{"formula": "monoclinic InGaZnO₄", "sg": "P2/m, #10", "case": "O–Si defect pair (Oᵢ–Si_Ga), Ga and Zn ordered in rows, charge -1, on the O site with 2 Ga at 1.89 to 1.90 Å and 2 Zn at 1.99 to 2.34 Å", "xc": "DFT (r2SCAN)", "net atomic charge from Bader analysis for one O atom 1.1 Å from the center of the defect [e]": -1.48, "net atomic charge from Bader analysis for one O atom 1.3 Å from the center of the defect [e]": -1.44, "net atomic charge from Bader analysis for one O atom 2.3 Å from the center of the defect [e]": -1.46, "net atomic charge from Bader analysis for one O atom 2.4 Å from the center of the defect [e]": -1.47, "net atomic charge from Bader analysis for one Ga atom 2.4 Å from the center of the defect [e]": 1.91, "net atomic charge from Bader analysis for one Zn atom 2.5 Å from the center of the defect [e]": 1.35}